compound & symmetry & functional & density of states within about 0.2 eV of the Fermi level [states/eV per atom] \\
\hline
LaIrGe$_{3}$ & I4mm & DFT (LDA) & 0.303 \\